La₂P₃N₇ (space group No. 15) | DFT (r2SCAN) | vibrational free energy (50 K) 96 meV/atom | vibrational free energy (100 K) 95 meV/atom | vibrational free energy (200 K) 89 meV/atom | vibrational free energy (298 K) 77 meV/atom | vibrational free energy (600 K) 11 meV/atom | vibrational free energy (1000 K) -127 meV/atom
CaRh₂Sn (space group No. 225) | DFT (r2SCAN) | vibrational free energy (50 K) 28 meV/atom | vibrational free energy (100 K) 25 meV/atom | vibrational free energy (200 K) 5 meV/atom | vibrational free energy (298 K) -26 meV/atom | vibrational free energy (600 K) -165 meV/atom | vibrational free energy (1000 K) -408 meV/atom
Ba₃Al₂N₄ (space group No. 15) | DFT (r2SCAN) | vibrational free energy (50 K) 57 meV/atom | vibrational free energy (100 K) 54 meV/atom | vibrational free energy (200 K) 40 meV/atom | vibrational free energy (298 K) 18 meV/atom | vibrational free energy (600 K) -87 meV/atom | vibrational free energy (1000 K) -283 meV/atom
Cs2Cu2TiSe4 (space group P42/mcm) | r²SCAN+rVV10 | vibrational free energy (50 K) 24 meV/atom | vibrational free energy (100 K) 18 meV/atom | vibrational free energy (200 K) -8 meV/atom | vibrational free energy (298 K) -45 meV/atom | vibrational free energy (600 K) -202 meV/atom | vibrational free energy (1000 K) -469 meV/atom